With HSE06, we obtain for C [Fd-3m] (at 1.5 GPa) a theoretical band-gap energy of 5.59 eV. Experiment gives C (diamond, Fd-3m) at ambient pressure a band gap of 5.33 eV (indirect). With LDA, we obtain for B<sub>3</sub>SbP<sub>2</sub> [Cc, #9] a theoretical band-gap energy of 0.92 eV. With HSE06, we obtain for brookite TiO<sub>2</sub> [Pbca, #61] (+3.6% shear strain between [010] and [001]) a theoretical band-gap energy of 3.84 eV. As measured, unstrained TiO2 (brookite, Pbca) has a band gap of 3.2 eV. Calculations on an atomically thin sheet of In<sub>4</sub>SSe<sub>2</sub>Te<sub>3</sub> with PBE yield a theoretical band-gap energy of 0.32 eV. Calculations on cubic HfO<sub>2</sub> with SCAN yield a theoretical band-gap energy of 4.26 eV. As measured, HfO2 (phase not stated) has a band gap of 5.5 eV. With r2SCAN+rVV10, we obtain for Mg2Zn3O5 [Imm2] a theoretical band-gap energy of 2.07 eV. Measurements on Zn0.6Mg0.4O (alloy, wurtzite, P63mc) find an optical gap of 4.35 eV (film, 298 K, direct-gap plot, excitonic edge, barrier layer, optical transmittance). With rev-vdW-DF2, we obtain for Ge4SSeTe2 [Pm] a theoretical band-gap energy of 0.30 eV. Calculations on SeMoO6 [P4/mmm] (at 2.5 GPa) with SCAN yield a theoretical band-gap energy of 0.00 eV.